[r²SCAN] O4 Zn5 (space group Pc): magnetic moment per atom = 0.00 μB/atom
[r²SCAN] Ca1 Se6 Si2 Ti1 (space group R3): magnetic moment per atom = 0.00 μB/atom
[r²SCAN] Ti5Si2C3 MAX phase: magnetic moment per atom = 0.00 μB/atom
[r²SCAN] B1 Sc1 (space group P-6m2) (remark: the magnetic order is undecided): magnetic moment per atom = 0.17 μB/atom
[r²SCAN] Mg2 O4 Si1 (space group P-3m1): magnetic moment per atom = 0.00 μB/atom
[r²SCAN] CsBeVS3 (space group P21/m) (remark: the magnetic order is undecided): magnetic moment per atom = 0.33 μB/atom
[r2SCAN+U] Fe1 H4 Mo2 N1 O8 (space group Pnma): magnetic moment per atom = 0.00 μB/atom
[r²SCAN] W3SiN5 (space group P312): magnetic moment per atom = 0.00 μB/atom
[PBEsol] Al2 Co3 Y1 (space group P6/mmm) (remark: the magnetic order is undecided): magnetic moment per atom = 0.00 μB/atom
[r2SCANh] Ca1 O6 Os2 (space group Pnma): magnetic moment per atom = 0.00 μB/atom
[r²SCAN] Li5 O4 Ru1 (space group C2/m): magnetic moment per atom = 0.00 μB/atom
[r²SCAN] Ir1 O5 Sr3 (space group C2/c) (remark: the magnetic order is undecided): magnetic moment per atom = 0.04 μB/atom
[r²SCAN] As1 Mn1 (space group P63/mmc): magnetic moment per atom = 2.00 μB/atom; vs observed: As1 Mn1 (NiAs type, P63/mmc): saturation moment per atom = 1.7 μB
[r2SCAN+rVV10] Be1 S2 Zn1 (space group Pmn21): magnetic moment per atom = 0.00 μB/atom
[HSE06] Fe5 O8 Zr1 (space group R3m): magnetic moment per atom = 0.86 μB/atom
[r2SCAN+rVV10] Mo1 Ni2 S5 (space group P-6m2) (remark: the magnetic order is undecided): magnetic moment per atom = 0.13 μB/atom